Simulation summary

methylated a-SiO$_{2}$ representing SiOCH, with surface densities of 2.8 nm⁻² for Si-CH$_{3}$ and 1.4 nm⁻² for OH, bis(ethylcyclopentadienyl)ruthenium adsorbed on a full inhibitor layer of HCOOH (bound by HCOOH + OH* → CHO2* + H2O; 1.4 per nm²), A = 1.45 nm², P = 10 Pa | transition-state theory on optB88-vdW//r2SCAN+rVV10 (remark: not checked against measurements; one patch of a glass that a learned potential made; the slab may have a lower form; with estimated vibrations) | common logarithm of the fraction of sites occupied by the intact molecule at equilibrium at 250 °C, disregarding reactions -6.4
Cl$_{2}$ on the hydroxylated (0001) face of alpha-phase Al$_{2}$O$_{3}$ bearing 15.3 bridging OH nm⁻², molecularly adsorbed at 0.73 per nm² | r2SCAN+rVV10 (remark: not checked against measurements) | adsorption energy (negative if bound) -0.63 eV
silicon atom replacing aluminum at the Σ3 [1$\bar{1}$0](111) symmetric tilt grain boundary in RhAl of CsCl type, substitutional at the most open Al site, one solute per 0.61 nm² | r²SCAN (remark: not checked against measurements) | solute binding energy relative to a substitutional site in bulk RhAl, negative if bound -0.67 eV
magnesium oxide (space group Fm$\bar{3}$m, #225), carbon incorporated on the oxygen sublattice (CO), charge +4, atom: C with 3 O at 1.47 Å and 4 Mg at 2.14 to 2.24 Å, part of the defect | PBEsol ΔSCF on r2SCAN geometries (remark: such values missed their lab check) | C 1s core-level binding energy shift relative to substitutional C on the O site in charge state -2 12.23 eV
the gas-phase dissociative electron attachment e⁻ + SnH2(NH3) → SnH2⁻ + NH3 | CCSD(T)//ωB97X-D3(BJ) (remark: not checked against measurements) | thermodynamic energy threshold E$_{thr}$ at 0 K -0.39 eV
a-InGaZnO (In:Ga:Zn = 5:1:6) with one O atom replaced by N, on the site of the oxygen atom that had bonds of 1.83, 1.90 and 2.20 Å to Ga, Zn and In, E$_{F}$ at the bottom of the conduction band, with respect to ½N$_{2}$ and ½O$_{2}$ | r²SCAN (remark: a learned potential made the glass; not checked against measurements, and a related check on crystals missed; one site in one model) | defect formation energy, q = +1 4.44 eV | defect formation energy, q = -1 4.61 eV
gas-phase dissociation PhSH → Ph + SH, parent molecule: benzenethiol | CCSD(T)//ωB97X-D3(BJ) (remark: not checked against measurements) | bond dissociation energy (BDE) at 0 K 3.71 eV
the gas-phase dissociative ionization e⁻ + SnHBr → SnBr⁺ + H + 2 e⁻ | ωB97M-V//ωB97X-D3(BJ) (remark: not checked against measurements) | thermodynamic energy threshold E$_{thr}$ at 0 K 9.59 eV
wurtzite gallium nitride, interstitial ruthenium (Ru$_{\mathrm{i}}$), most stable geometry for each charge state | HSE (remark: not checked against measurements) | lowest eigenvalue of the elastic dipole tensor in charge state +2, with the Fermi level at the VBM (positive for lattice expansion) 7.9 eV | middle eigenvalue of the elastic dipole tensor, charge state +2, E$_{F}$ at the valence band maximum (positive for lattice expansion) 20.7 eV | largest principal value of the elastic dipole tensor in charge state +2 with the Fermi level at the VBM (positive for lattice expansion) 20.7 eV
electron-induced ion-pair dissociation of gaseous AlCl(AsH$_{3}$) into AsH$_{3}$⁺ and AlCl⁻ | PBE0-D3(BJ)//ωB97X-D3(BJ) (remark: not checked against measurements) | thermodynamic energy threshold E$_{thr}$ at 0 K 9.56 eV
non-crystalline Si$_{3}$N$_{4}$ with 4.3 surface NH$_{2}$ and 4.3 surface NH per square nanometer, reaction N-H* + Ru(cymene)(chd) → N-Ru(cymene)(chd·H)* (Ru(cymene)(chd) = (1,3-cyclohexadiene)(p-cymene)ruthenium) at a full inhibitor layer of acetic acid (bound by AcOH + NH2* → C2H3O2* + NH3; 4.3 per nm²), less one molecule per cell,, lateral cell area: 1.16 nm² | ωB97M-V//r2SCAN+rVV10 (remark: not checked against measurements; a spectator ligand has slipped on or left its metal; an unconfirmed saddle; its edge-sharing tetrahedra may be unusually reactive; one patch of a glass that a learned potential made; the slab has a lower form) | transition-state energy relative to the separated reactants 1.40 eV | transition-state energy relative to the adsorbed state 2.67 eV | E$_{TS}$(inhibited) − E$_{TS}$(uninhibited), each at its best site 0.47 eV
atomic O adsorbed on Ru(0001) precovered with 2.9 tmm per nm², 1.02 nm² cell, tmm: trimethylenemethane | r2SCAN+rVV10//rev-vdW-DF2 (remark: the same calculation in rev-vdW-DF2 missed its lab check on clean surfaces) | ΔE$_{form}$ (ref. H$_{2}$O(g) and H$_{2}$(g)) -0.52 eV | shift in adsorption energy vs. the clean surface (positive if weaker) 0.20 eV
elementary step cyclo[CH$_{2}$CH$_{2}$CH$_{2}$CH$_{2}$CH$_{2}$CH]* → cyclo[CH$_{2}$CH$_{2}$CH$_{2}$CH$_{2}$CHCH]* + H* on the Mo(110) surface | RPBE//rev-vdW-DF2 | forward barrier E$_{a}$,fwd, referenced to the adsorbed reactant 0.47 eV
otherwise H-covered Si(001)-2×1 with unrebonded SB steps, reaction SiH3Cl(g) → SiH3* + Cl* (dissociative adsorption) at two neighbouring atoms of a step's edge (bare Si and bare Si), 4.73 nm² cell | r2SCAN+rVV10 | r(Si-Si), bond formed, in the product geometry 2.36 Å | length of the newly formed Cl-Si bond in the product 2.09 Å
Si$_{2}$Cl$_{6}$ adsorbed on the clean Ir(111) surface, molecularly adsorbed at 0.98 per nm² | r2SCAN+rVV10 (remark: at best metastable, as a reacted form is lower in r2SCAN+rVV10) | adsorption-induced deformation energy of the surface 0.00 eV | ΔE$_{def}$ of the adsorbate 0.08 eV | interaction energy between the distorted adsorbate and distorted surface -0.87 eV | nonlocal correlation contribution to the adsorption energy (dispersion) -0.68 eV
coherent epitaxial Pd film on Hf(0001) | rev-vdW-DF2 (remark: the same calculation in r2SCAN+rVV10 missed its lab check on wetting) | ΔE$_{f}$ (ML 1) per atom vs. unstrained bulk metal, negative for wetting -1.18 eV | ΔE per atom for adding monolayer 2 from unstrained bulk metal 0.66 eV | ΔE per atom for adding monolayer 3 from unstrained bulk metal 0.30 eV | formation energy of the first monolayer per unit area, from the bulk metal and the bare substrate -2.15 J m-2 | monolayer binding energy per adatom, relative to atoms in vacuum, for the first ML (> 0 if bound) 5.20 eV | energy cost per atom of placing the first monolayer in the second layer, with the substrate's top layer above it 0.58 eV